Simulation summary

| Compound | Symmetry | Case | Theory | Result |
|---|---|---|---|---|
| B4Ti3 | Immm | - | OFR2 | density of states within about 0.4 eV of the Fermi level 0.387 states/eV per atom |
| Al3Sc5 | C2/m | - | r2SCAN+SOC | density of states within about 0.4 eV of the Fermi level 0.939 states/eV per atom |
| Ti3RhCo2Ir6 | P2/m | - | mBEEF | density of states within about 0.4 eV of the Fermi level 0.804 states/eV per atom |
| CoGa2NiPt2 | P-1 | - | r²SCAN | density of states within about 0.4 eV of the Fermi level 0.399 states/eV per atom; spin polarisation near the Fermi level -24.71 %; largest spin moment on one atom 1.768 μB; energy of mixing from PtNiGa and PtCoGa in the C2/m structure -4.515 meV/atom |
| B3Ti2 | Cmcm | neutral B self-interstitial, 50-atom host supercell | PBEsol | density of states within about 0.4 eV of the Fermi level 0.316 states/eV per atom |
| SbSi2Te3Y6 | P-1 | neutral antisite Sb on the Te sublattice (site 1 of 2), 36-atom host supercell | HSE06 | density of states within about 0.4 eV of the Fermi level 0.156 states/eV per atom |
| 2H-niobium disulfide | - | Li at the Nb position, on 1 of 8 sublattice sites | LDA | density of states within about 0.4 eV of the Fermi level 0.611 states/eV per atom |
| Y4InS2 | P21/m | - | r²SCAN | density of states within about 0.4 eV of the Fermi level 0.585 states/eV per atom |